DFT results

formula, symmetry, case, functional, bulk elastic modulus [GPa], experiment
Eu4Be3Si3F2, "R3m, #160", -, r²SCAN, 68, -
GdPtIn, "P-62m, #189", -, r²SCAN, 107, -
NiTi2N2, "I4/mmm, #139", -, r²SCAN, 256, -
Rh10Pt2As3, "Cmmm, #65", -, r²SCAN, 227, -
AgOsF6, "R-3, #148", -, r²SCAN, 15, -
LaMn2Ge2, "I4/mmm, #139", -, r²SCAN, 77, -
BaIn2, Imma, -, r²SCAN, 35, -
U2NiC2, "I4/mmm, #139", NM calculation, r²SCAN, 175, -
MgAg2In, "Fm-3m, #225", -, GGA-PBE, 69, -
Zr2NiRh5B, "I4mm, #107", -, r²SCAN, 227, -
Ta2WC2, "I4/mmm, #139", -, r²SCAN, 310, -
LuCo3B2, "P6/mmm, #191", -, GGA-PBE, 216, -
RhIr2B3, "P6_3/mmc, #194", -, r²SCAN, 317, -
trisodium orthovanadate (Na3VO4), "Pmn2_1, #31", -, r²SCAN, 50, -
2-manganese tetraphosphide, -, -, r2SCAN+rVV10, 147, -
MgIn2S4, Imma, -, r²SCAN, 74, -
K2NaYF6, "Fm-3m, #225", -, r²SCAN, 42, -
Ca2NiSi2, "Cmcm, #63", -, r²SCAN, 64, -
TiTaNi, "Fddd, #70", -, GGA-PBE, 177, -
ScMn2B2, I4/mmm, -, r²SCAN, 144, -
TaZnAl, "Imma, #74", -, r²SCAN, 169, -
zinc-blende copper monochloride, -, -, r2SCAN+rVV10, 61, "bulk modulus 40 GPa (cubic ZnS type, mean cation polyhedral modulus, equals crystal's by symmetry)"
La2CuBr, "R-3m, #166", -, r²SCAN, 35, -
TlAl3TeO8, R-3m, -, r2SCAN+rVV10, 63, -
Li2TlGaO4, "I-42m, #121", -, r²SCAN, 81, -
Ca2VSbO6, "P2_1, #4", NM calculation, r²SCAN, 61, -
GdMgPd2, "Fm-3m, #225", -, GGA-PBE, 85, -
Ba2Ca(BO3)2, "C2/m, #12", -, r2SCAN+rVV10, 92, -
Mg4Ir4GaP, "C2, #5", -, r²SCAN, 121, -
LuAu2Zn, "R-3m, #166", -, r²SCAN, 100, -
EuPdH3, "Pm-3m, #221", -, GGA-PBE, 89, -
VOF, Fddd, -, GGA-PBE, 175, -